Calculated properties

reaction Ru(C6H6)(chd)* → Ru(C6H6)* + chd* on Ru(0001) precovered with 7.5 H per nm², 1.59 nm² cell, chd: 1,3-cyclohexadiene / RPBE//rev-vdW-DF2 (remark: only an estimate, as no saddle converged; the reactant is unbound in this method, so this means little) / activation energy from the adsorbed reactant: 3.41 eV
HCOO(a) → CO2(a) + H(a) on the Mo(111) facet / r²SCAN+rVV10//rev-vdW-DF2 (remark: the same calculation in rev-vdW-DF2 missed its lab check; the path may rise further; only an estimate, as no saddle converged) / activation energy from the adsorbed reactant: 0.49 eV
HCOOH(a) → COOH(a) + H(a) on the Ni(111) facet / RPBE//rev-vdW-DF2 / activation energy from the adsorbed reactant: 0.72 eV / E_a,app (from the gas-phase reactant): 0.67 eV
reaction TaCp(CO)4* → TaCp(CO)3* + CO* on Al-terminated Al3Ta(110) precovered with 17.2 Al per nm², 1.86 nm² cell / RPBE//rev-vdW-DF2 (remark: the reactant is unbound in this method, so this means little) / activation energy from the adsorbed reactant: 0.45 eV
the reaction SiBrCl3* → SiCl3* + Br* on Si-terminated NbSi2(10-12) / RPBE//rev-vdW-DF2 (remark: the reactant is unbound in this method, so this means little) / activation energy from the adsorbed reactant: 0.63 eV
reaction chd* → cyclo[CH2CHCHCHCHCH]* + H* on Si-terminated tetragonal WSi2(112), chd: 1,3-cyclohexadiene / RPBE//rev-vdW-DF2 / activation energy from the adsorbed reactant: 1.23 eV / E_a,app (from the gas-phase reactant): 0.25 eV
scission of NH3* into NH2* and H* on the (011) face of IrSi terminated by Si (axes b < a < c) / optB88-vdW//rev-vdW-DF2 (remark: the same calculation in rev-vdW-DF2 missed its lab check) / activation energy from the adsorbed reactant: 0.77 eV / E_a,app (from the gas-phase reactant): -0.44 eV
reaction Ta(HN(CH3)2)(N(CH3)2)(NH)* → Ta(N(CH3)2)(NH)* + HN(CH3)2* on N-terminated ε-TaN(10-11) / r²SCAN+rVV10//rev-vdW-DF2 (remark: the same calculation in rev-vdW-DF2 missed its lab check) / activation energy from the adsorbed reactant: 1.43 eV
the reaction AlH(N(CH3)2)* → AlH* + N(CH3)2* on Al/Sc-terminated Al3Sc(111) / r²SCAN+rVV10//rev-vdW-DF2 (remark: the same calculation in rev-vdW-DF2 missed its lab check) / activation energy from the adsorbed reactant: 1.45 eV
surface dissociation step AlF2* + * → AlF* + F* on Al/Ir-terminated IrAl(110) / RPBE//rev-vdW-DF2 / activation energy from the adsorbed reactant: 0.93 eV
reaction Ti(CH3CH(CH2)CH3)Br3* → Ti(CH3C(CH2)CH3)Br3* + H* on Al-terminated γ-TiAl(110) / optB88-vdW//rev-vdW-DF2 (remark: the same calculation in rev-vdW-DF2 missed its lab check; further bonds break past the saddle) / activation energy from the adsorbed reactant: 0.81 eV
the reaction SiFI2* → SiI2* + F* on Si-terminated PtSi(011) (axes b < a < c) / optB88-vdW//rev-vdW-DF2 (remark: the same calculation in rev-vdW-DF2 missed its lab check) / activation energy from the adsorbed reactant: 0.61 eV
the reaction chain-C6* → 2 CCC* on Ir(111), chain-C6: a chain of bare carbon atoms / RPBE//rev-vdW-DF2 / activation energy from the adsorbed reactant: 2.37 eV
CCCHCHO(a) → CCCHCO(a) + H(a) on the Cu(111) facet / rev-vdW-DF2 (remark: this method missed its lab check) / activation energy from the adsorbed reactant: 1.12 eV
BH2Cl(a) → BH2(a) + Cl(a) on the Co(0001) facet / r²SCAN+rVV10//rev-vdW-DF2 (remark: the same calculation in rev-vdW-DF2 missed its lab check) / activation energy from the adsorbed reactant: 0.23 eV / E_a,app (from the gas-phase reactant): -1.97 eV
reaction Ni(acac)2* → Ni(CH3C(O)CC(CH3)O)(acac)* + H* on Al/Ni-terminated NiAl(110) precovered with 21.9 Ni per nm², 1.64 nm² cell, acac: acetylacetonate / rev-vdW-DF2 (remark: this method missed its lab check on clean surfaces' barriers; the program warned about an electronic state; the surface itself rearranges) / activation energy from the adsorbed reactant: 1.30 eV
decomposition of NH2* to NH* + H* over silicon-terminated tetragonal MoSi2(112) with preadsorbed nitrogen (9.7 atoms/nm²), 1.24 nm² cell / optB88-vdW//rev-vdW-DF2 (remark: the same calculation in rev-vdW-DF2 missed its lab check on clean surfaces' barriers; the surface itself rearranges; the layer has a lower arrangement that the search missed; the barrier may be too high, as the path starts above the reactants' lowest state; may include a further rebuilding of the surface; the barrier may be too low, as DFT didn't follow the whole path) / activation energy from the adsorbed reactant: 2.01 eV
surface dissociation step AlClI2* + * → AlI2* + Cl* on Al/Rh-terminated RhAl(110) / rev-vdW-DF2 (remark: this method missed its lab check; a pose with a barely broken bond is lower; the saddle has no imaginary mode on a rigid slab) / activation energy from the adsorbed reactant: 0.13 eV
CHCHCH* dissociation to C2H2* + CH* on NiSi2(111)-Si / rev-vdW-DF2 (remark: this method missed its lab check) / activation energy from the adsorbed reactant: 2.45 eV
the reaction Ti(NH2)F3* → Ti(NH2)F2* + F* on N/Ti-terminated TiN(100) / RPBE//rev-vdW-DF2 / activation energy from the adsorbed reactant: 1.78 eV
CH2C(CH)O(a) → CH2C(C)O(a) + H(a) on the Rh(111) facet / rev-vdW-DF2 (remark: this method missed its lab check) / activation energy from the adsorbed reactant: 0.45 eV
reaction Ru(Me-amd)2(CO)2* → Ru(Me-amd)2(CO)* + CO* on Al-terminated RuAl(100), Me-amd: N,N'-dimethylacetamidinate / optB88-vdW//rev-vdW-DF2 (remark: the same calculation in rev-vdW-DF2 missed its lab check; DFT didn't follow the whole path) / activation energy from the adsorbed reactant: 0.99 eV / E_a,app (from the gas-phase reactant): -1.44 eV
SiH3OC(CH3)(CHC(CH3)(O))(a) fragmentation to acac(a) + SiH3(a) on (110)-oriented CsCl-type RuSi with Ru and Si in the terminating layer, acac: acetylacetonate / r²SCAN+rVV10//rev-vdW-DF2 (remark: the same calculation in rev-vdW-DF2 missed its lab check; a lower, chelated state may have been missed; it probably has a faster way to split) / activation energy from the adsorbed reactant: 0.89 eV
loss of one H atom from adsorbed CH3CH(CH3)NCCH3 to the surface, forming CH3C(CH3)NCCH3* and H*, on Si-terminated CoSi2(111) / r²SCAN+rVV10//rev-vdW-DF2 (remark: the same calculation in rev-vdW-DF2 missed its lab check) / activation energy from the adsorbed reactant: 1.40 eV